DFT results

Q: What does RPBE give for diffusion of the N vacancy along the Σ5 (210)[001] symmetric tilt grain boundary in rock-salt TiN (remark: not checked against measurements)?
A: The segregation energy from the same defect in bulk TiN (negative if bound) is 0.00 eV.